Computed values

Compound & Symmetry & System & Functional & Remark & Result \\
\hline
SiO$_{2}$/Si(001) interface (model 3) & - & Si dangling bond (backed by three Si, a centre of the Pb family) near the interface, 0.9 Å into the Si from interface 1, total charge 0, reaction: Si-H + H2O → Si-OH + H2 & RPBE + transition-state theory with a kT/h prefactor & one path at one site in one model; not checked against measurements & log10 k_−1 (k_−1 in s⁻¹, reverse step, ZPE-corrected) at 125 °C -8.2; log10 k_−1 (k_−1 in s⁻¹, reverse step, ZPE-corrected) at 400 °C 0.7 \\
reaction TiCpCl3* → TiCpCl2* + Cl* on Si/Ti-terminated Ti5Si3(0001) & - & - & harmonic transition-state theory on r2SCAN+rVV10//rev-vdW-DF2 & the same calculation in rev-vdW-DF2 missed its lab check on barriers; run without spin, with rev-vdW-DF2's change with spin added; the program warned about an electronic state; the path may rise further; it probably has a faster way to split; only an estimate, as no saddle converged & base-10 logarithm of the forward reaction rate constant in s⁻¹ at 200 °C 12.1; base-10 logarithm of the forward reaction rate constant in s⁻¹ at 300 °C 12.1; base-10 logarithm of the forward reaction rate constant in s⁻¹ at 400 °C 12.1; log10 of the reactive sticking coefficient at 300 °C 0.0 \\
the reaction Rh(hfac)(CO)2* → Rh(CF3C(O)CC(CF3)O)(CO)2* + H* on Rh(211) precovered with 11.2 B per nm² & - & 1.78 nm² cell, hfac: hexafluoroacetylacetonate & r2SCAN+rVV10//rev-vdW-DF2 & the same calculation in rev-vdW-DF2 missed its lab check on clean surfaces' barriers; the surface itself rearranges; the slab's lower magnetic state isn't used; it binds differently on the clean surface & transition-state energy relative to that on the clean surface, both referenced to the gas phase 0.46 eV \\
the reaction Co(Me-amd)2* → Co(Me-amd)* + Me-amd* on Si-terminated CoSi2(111) precovered with 16.1 Si per nm² & - & 1.49 nm² cell, Me-amd: N,N'-dimethylacetamidinate & harmonic transition-state theory on optB88-vdW//rev-vdW-DF2 & the same calculation in rev-vdW-DF2 missed its lab check on clean surfaces' barriers; the saddle has no imaginary mode on a rigid slab; may be too fast, as any rise to the separated fragments isn't counted & base-10 logarithm of the forward reaction rate constant in s⁻¹ at 200 °C 5.0; base-10 logarithm of the forward reaction rate constant in s⁻¹ at 300 °C 6.4; base-10 logarithm of the forward reaction rate constant in s⁻¹ at 400 °C 7.4; log10 of the reactive sticking coefficient at 300 °C 0.0 \\
the gas-phase dissociative ionization e⁻ + MnCp(CO)(PF3) → MnCp(PF3)⁺ + CO + 2 e⁻ & - & - & r2SCAN-D4//ωB97X-D3(BJ) & not checked against measurements; a ground state's spin is unsure & thermochemical threshold at 0 K 7.99 eV \\
bare monoclinic HfO2(-111) & - & Co atom (in C12H10Co2O6; bonded to 5 C and Co, and to O of the surface) of reacted dicobalt hexacarbonyl tert-butylacetylene (rearranged), coverage 0.76 per nm² & HSE06 ΔSCF on r2SCAN+rVV10 geometries & its lab check passed, but had no case like this; its calibration, in a metal, may not carry over; other products may be lower; less sure, as electrons probably drifted into a level that the hole pulls down; less sure for a transition metal in a compound & Co 2p3/2 core ionization energy (relative to the vacuum level of the surface with no adsorbate, calibrated using one experimental peak) 786.94 eV \\
RhSi & Pnma & randomly distributed substitutional Rh on Si sites, 12.0 defects per 100 lattice sites, i.e. 24% of the Si sublattice, static lattice, directionally averaged & PBEsol + Kubo-Greenwood & may be somewhat high, as the method gives the perfect crystal a resistivity too; the host has few or slow carriers, so it may be off severalfold; the lattice partly rebuilt itself on relaxing; a cell changed shape, which a film might not allow; not fully relaxed & ρ$_{0}$ 178 μΩ-cm; concentration-normalised residual resistivity of the defects 15 μΩ cm per % of sites \\
orthorhombic Sb2Se3 & Pnma & interstitial W & r2SCAN+rVV10 & the guest may have taken a host atom's site & shortest W–Se bond length, q = +2 2.41 Å \\
ZnTe (F-43m) with Al on 6.25% of the Zn sites (1.1×10²¹ cm⁻³) & - & periodic array of neutral dopants, at the undoped r2SCAN+rVV10 lattice, no spin-orbit coupling & r2SCAN meta-GGA & not checked against measurements & penetration of the Fermi level into the rigid conduction band of the undoped host filled with as many electrons 0.693 eV; electronic density of states at E$_{F}$ from the undoped band structure, rigidly filled with the same number of conduction electrons 7.2e+21 per eV per cm³ \\
Ge_3≡Ge• + F near the interface of GeO$_{2}$ on Ge(001), with the GeO$_{2}$ nitrided & - & distance from interface 2 into the Ge: 0.9 Å & HSE06 hybrid DFT & one site in one model; one charge is only metastable; a lower structure may be missing; this method missed its lab check & (0/-2) charge transition level above the Ge VBM 1.63 eV \\
near-interfacial H_i defect in a heterostructure of HfO$_{2}$/SiO$_{2}$ on Si$_{0.75}$Ge$_{0.25}$(001) epitaxially strained to Si & - & 0.0 Å into the Si0.75Ge0.25 from interface 1, the upper (001) face of Si0.75Ge0.25 against SiO2, bonded to 1 Ge + 1 Si at charge +1, bonded to 1 Si at charge -1 & HSE06 hybrid DFT & one site in one model; this method missed its lab check; includes rebonding & vertical charge transition level above the Si$_{0.75}$Ge$_{0.25}$ VBM (charge 0 → -1) 1.19 eV; Franck-Condon relaxation energy in charge state -1 after the vertical transition from 0 0.49 eV; ΔQ between the relaxed geometries of charge states 0 and -1 7.4 amu^½ Å \\
(110) surface of molybdenum, initially bare, with 28.6 hydrogen atoms added per square nanometer & - & recoil ejection of H from the surface, topmost H, bonded to 1 surface Mo atom, initial velocity along the outward normal, 0.84 nm² supercell, T = 0 K & r2SCAN molecular dynamics & this method missed its lab check on differences between elements' cohesive energies; from the kinematics of one elastic head-on hit from behind, so not a sputtering threshold & kinematic minimum of the He ion energy for producing the threshold recoil 4.30 eV; kinematic minimum of the Ne ion energy for producing the threshold recoil 15.3 eV; kinematic minimum of the Ar ion energy for producing the threshold recoil 28.8 eV; kinematic minimum of the Kr ion energy for producing the threshold recoil 58.8 eV; kinematic minimum of the Xe ion energy for producing the threshold recoil 91.4 eV; incident e⁻ energy at the onset of ejection by direct momentum transfer 1.27 keV \\
interstitial H in a non-crystalline Ga-Sn-Zn mixed oxide (Ga:Sn:Zn = 1:2:4 by moles of metal) & - & defect charge -1, hydroxyl bridging Ga and Zn via its O, with bonds of 1.98 and 1.99 Å respectively, H to next O 2.28 Å & r2SCAN meta-GGA & a learned potential made the glass; this method's wavenumbers just missed their lab check & calculated harmonic O-H stretch frequency 3712 cm⁻¹; oxygen–hydrogen bond length 0.966 Å; Bader charge of H 0.55 e \\
a-Ga$_{2}$O$_{3}$ & - & O atom (neighbours Ga at 1.84 Å (which has 4 O), Ga at 1.88 Å (5 O), Ga at 1.95 Å (6 O)), undefected host, quenched structure no. 6, broadening width 1 eV, energies corrected to reproduce the experimental peak in ZnO & r2SCAN with half a core hole & not checked against measurements; a learned potential made the glass & X-ray absorption cross-section σ at O K-edge peak 1 of 2 0.87 Mb; O K-edge absorption cross section at the 2nd of 2 peaks 1.18 Mb \\
reaction Sc(acac)3* → Sc(CH3C(O)CHC(CH2)O)(acac)2* + H* on Al/Sc-terminated Al3Sc(111) precovered with 1.5 acac per nm² & - & 2.03 nm² cell, acac: acetylacetonate & harmonic transition-state theory on rev-vdW-DF2 & this method missed its lab check on clean surfaces' barriers; the barrier may be too high, as the path starts above the reactants' lowest state; the layer rearranges into a higher form than its reference, and a lower one may exist; may be too fast, as any rise to the separated fragments isn't counted & base-10 logarithm of the forward reaction rate constant in s⁻¹ at 200 °C 3.3; base-10 logarithm of the forward reaction rate constant in s⁻¹ at 300 °C 4.9; base-10 logarithm of the forward reaction rate constant in s⁻¹ at 400 °C 6.1; log10(reaction probability per collision from the gas) at 300 °C, site blocking by the layer ignored 0.0 \\
Pca2₁ HfO$_{2}$ with 3.12% Be on cation sites, compensated by vacancies on 1.56% of O sites & - & ε = +2% (biaxial), (111) film, Hf$_{31}$BeO$_{63}$ SQS supercell, uniform P reversal, oxygen moving across the cation planes via a Pbcm structure & DFT (PBEsol) & not checked against measurements & activation barrier for ferroelectric switching 194.2 meV per formula unit; energy offset of the reversed-polarization state from the starting state, without dopant migration 18.9 meV per formula unit; spontaneous polarization P$_{s}$ (half the switched charge along c) 75.6 μC/cm2 \\